DFT results

Sc4Pd2AgIn intermetallic in R-3m, neutral scandium vacancy (8-fold site), 32 atoms/cell by r2SCAN+SOC => density of states within about 0.4 eV of the Fermi energy 0.671 states/eV per atom
Mo4S5Se2Te, neutral molybdenum vacancy (next to 5 S and 1 Te) in a sheet, 36 atoms/cell by HISS (remark: doubtful) => VBM depth below vacuum 5.73 eV